Computed values

Crystal & Case & Theory & Remark & s-orbital spin population in the atom's PAW sphere [electrons] & p-projected spin density integrated over the atomic PAW sphere [electrons] \\
\hline
a-InGaZnO$_{4}$ (low density, 5.24 g/cc) & O atom (neighbours Ga at 1.96 Å (which has 3 O), In at 2.15 Å (5 O), In at 2.29 Å (6 O), In at 2.33 Å (6 O); 3.37 Å from the defect) at an O vacancy holding one H (charge 0; as H on metal; the missing O was bonded to 2 Ga and 1 Zn; nearest metals Ga at 1.8 Å, Ga at 2.0 Å, Zn at 2.3 Å, In at 3.4 Å and In at 3.9 Å) & LAK on r2SCAN geometries & a learned potential made the glass; it may ionize in a larger cell; this form is never the stable one in HSE06 & 0.009 & 0.063 \\